When Rb2CaFeH6 (space group Fm-3m) is calculated with DFT (PBE), the volume per atom is 13.4 Å³ per atom. We ran DFT (PBE) on In₄NiCa (space group Cmcm) and found that its ΔEf is -0.30 eV/atom.